Computed values

DFT (r2SCAN) gives Nb3V2Ge (space group C2/m) (remark: the magnetic order is undecided) a total magnetic moment per atom of 0.00 μB/atom.